Simulation summary

Q: What does rev-vdW-DF2 give for Al3Hf2Zr (#65) (in the Hf2ZrIn3 lattice)?
A: The theoretical VBM–CBM gap is 0.00 eV.

Task: estimate the DFT (r2SCAN) result for CuIr2Pt (#225).
Answer: frequency of the lowest Γ-point optical mode (negative values denote imaginary frequencies) 60.23 cm-1